BaAgNiP₂ in I4̄m2, (100) slab, 6.2 Å film / LDA (remark: doubtful: it includes the strain energy of another functional's geometry) / E_surf: 0.7 J/m^2
β-PbO in Pbcm, two-dimensional crystal, 3 layers / r²SCAN / valence band maximum below the vacuum level: 4.9 eV
gamma-InSe in R3m, sheet, 3 layers / LDA / calculated direct gap E_g,dir: 0.702 eV [experiment: bulk InSe (rhombohedral, R3m): smallest direct gap 1.35 eV]
YSc₂N₃ in C2/c / PET-MAD-S 1.6 (machine-learned potential) / VRH shear modulus G: 141.7 GPa / Hill-averaged Young's modulus: 332.7 GPa / Poisson's ratio from the Hill-averaged bulk and shear moduli: 0.174
stannite Cu₂CdSnS₄, neutral cadmium on the sulfur site (Cd_S), 32-atom cell, from the pure elements / r²SCAN / formation energy: 2.6 eV
W2Ni3Si in P63/mmc, neutral Si-on-Ni antisite, 36-atom cell / PBE / average nearest-neighbor outward relaxation at the defect site: 0.005 Å / displacement d_max of the most displaced host atom: 0.090 Å
elpasolite Rb₂NaYF₆ in Fm3̄m, scandium dopant on an yttrium site (Sc_Y), 1 in 4 / PET-OMat-S (machine-learned potential) / substitution energy E_sub: 0.2 eV
MnReS₄ in P1̄ / MACE-MPA-0+D3(BJ) (machine-learned potential) / bulk modulus B_0: 58 GPa
V₃RuCo₂Si₃ in Imm2 / PBEsol / ΔH_f: -0.3 eV per atom
Sr₃Ca₅ in I4/mmm / PBE / mean density of states in a window of roughly ±0.4 eV centred on E_F: 1.248 states/eV per atom / alloy formation energy referenced to the Fm3̄m phases of strontium and calcium: 18.13 meV per atom / highest phonon frequency at q = 0 for the cell used in the calculation: 157.9 cm^-1
rhombohedral perovskite BiAlO₃, (112̄0) slab, 5.4 Å film / PBEsol / calculated direct gap E_g,dir: 2.439 eV
Ag₂MnSiO₄ in P3̄m1, lead dopant on a silver site (Pb_Ag), under +3% of biaxial strain in the (0001) plane (on the ordered crystal's own axes), 25% Pb / LDA / mean density of states in a window of roughly ±0.4 eV centred on E_F: 0.253 states/eV per atom / spin polarisation near the Fermi level: -50.80 % / total magnetic moment per cell: 5.417 Bohr magnetons / maximum atom-resolved spin moment: 2.561 Bohr magnetons